formula & space group & system & theory & remark & result \\
\hline
Cd10SeSTe8 & Pm & - & PBE+D4 & - & atomic volume 33.3 A^3/atom \\
PbFBr & P4/nmm, no. 129 & point defect S_Br, 1 of 8 replaced & WC & - & M_tot per cell 1 μ_B; maximum local spin moment 0.614 μ_B \\
B20 MnSi (001) & - & film 8.9 angstroms in thickness & r²SCAN & doubtful: it includes the strain energy of another functional's geometry & surface energy γ 1.83 J m⁻² \\
Cd2MgSeTe2 (010) & Cm, no. 8 & film 11.2 angstroms in thickness & HSE06@PBE & - & calculated lowest direct band-gap energy E_dir 2.393 eV \\